DFT results

Formula	Symmetry	System	Method	G (small strain) [GPa]
cubic Mo<sub>3</sub>Si	Pm-3n	Cr<sub>3</sub>Si-type, (001)[110] shear, other stress components relaxed	DFT-r2SCAN	119
cubic TiN	Fm-3m	sheared along [1-10] on (111), cell otherwise free to relax	DFT-r2SCAN	223
cubic Fe	Im-3m	sheared along [001] on (110), cell otherwise free to relax	DFT-PBEsol	134
RuO2	P42/mnm	rutile-type structure, in shear on (110) along [001], other stresses relaxed	DFT-r2SCAN	123